formula, space group, functional, remark, "energy of mixing ΔE_mix (reference states: BaSeS and BaTeS, both in space group Cmcm) [meV atom⁻¹]"
ordered BaTe₀.₇₅Se₀.₂₅S, "Cm, No. 8", HSE06+D3, doubtful: the cell and its end members may not have kept one structure, 1.107
ordered BaTe₀.₅Se₀.₅S, "Pm, No. 6", r2SCAN+D3(BJ), -, 6.307